Crystal	Case	Functional	Remark	Result
interstitial Zn near the interface of amorphous HfO2 on amorphous InGaZn4O7	3.9 Å into the amorphous InGaZn4O7 from interface 2, bonded to 4 O at charge +2, Fermi level at the VBM of amorphous InGaZn4O7, against hcp Zn	HSE06 hybrid DFT	one site in one model; the defect moves or rebonds away from this site; a hybrid's energy for a metal is a doubtful reference; not checked against measurements	formation energy (charge +2) -5.43 eV
CHCHCC adsorbed on Al-terminated Ni2Al3(10-11)	-	r2SCAN+rVV10//rev-vdW-DF2	the same calculation in rev-vdW-DF2 missed its lab check	formation energy (against CH4(g) and H2(g)) 5.34 eV
cyclo[C(CC)CHCHCHCH] adsorbed on Al/Ru-terminated RuAl(110)	-	r2SCAN+rVV10//rev-vdW-DF2	the same calculation in rev-vdW-DF2 missed its lab check; the slab's lower magnetic state isn't used	formation energy (against CH4(g) and H2(g)) 8.15 eV
CH2 adsorbed on the Mo(110) surface precovered with 1.8 × 10^14 CH2CHCHCH2/cm²	1.12 nm² of surface per periodic cell	RPBE//rev-vdW-DF2	the same calculation in rev-vdW-DF2 missed its lab check on clean surfaces; the layer has a lower arrangement that the search missed	formation energy (against CH4(g) and H2(g)) 0.75 eV; change in adsorption energy from the clean surface (positive if weaker) 0.04 eV